According to optB86b-vdW, Fe$_2$Pt$_2$Al (C2/m) has a net spin moment of 1.09 μB/atom.
According to LDA+SOC, CrAl (Pm-3m) (remark: not the ground state) has a net spin moment of 1.29 μB/atom.
At the r2SCAN meta-GGA level, TmSc$_2$O$_4$I (P4/mmm) shows a net spin moment of 0.25 μB/atom.
At the r2SCAN+D3(BJ) level, Rb2VF4 (I4/mmm) (+1% biaxial strain in the (001) plane) shows a net spin moment of 0.00 μB/atom.